crystal	case	functional	remark	result
InGaZnO$_4$ (amorphous, low density, 5.53 g/cm³)	Zn atom (bonded to 4 O; 2.68 Å from the defect) at interstitial H (charge -1; as a hydroxyl; nearest metals Zn at 2.4 Å, Zn at 2.5 Å, Zn at 2.7 Å, In at 3.2 Å and Ga at 3.3 Å)	r2SCAN	such values missed their lab check; a learned potential made the glass; it may ionize in a larger cell; metals trap two of the electrons, and in HSE06 such forms are almost never as stable as charge +1; includes a lasting rearrangement of the glass	⁶⁷Zn NQCC (C_Q) -12.0 MHz; asymmetry η$_Q$ of the quadrupole coupling tensor 0.74
rutile SnO$_2$	complex of substitutional N on the O site and substitutional Ta on the Sn site, charge 0, atom: N with 1 Ta at 1.89 Å and 2 Sn at 2.06 to 2.09 Å, part of the defect	PBEsol ΔSCF on r2SCAN geometries	such values missed their lab check	N 1s core-level shift with respect to N_O in the -1 charge state 0.84 eV
an isolated pair of neutral Pd and Cs atoms	lowest electronic state found	scalar-relativistic r2SCAN	-	highest occupied orbital eigenvalue ε$_H$ at 2.4 Å -2.98 eV
interstitial H in amorphous In-Ga-Zn oxide (In:Ga:Zn = 10:1:1)	177-atom sample no. 3, Fermi level at the conduction band minimum, against ½H2	HISS	a learned potential made the glass; the activation energy is too high, to judge by measurements	E$_f$ + E$_m$ (lowest formation energy, long-range migration barrier), q = +1 0.09 eV